DFT (PBEsol) run on Au3In (100) surface [I4/mmm, tetragonal], 4.1 Å thick film finished: surface energy = 1.0 J/m²